DFT results

Measurements on GeS2 (amorphous) find an optical gap of 3.07 eV (298 K, Tauc gap). Calculations on GeS2 (space group Fdd2) with LDA yield a calculated band gap of 2.24 eV.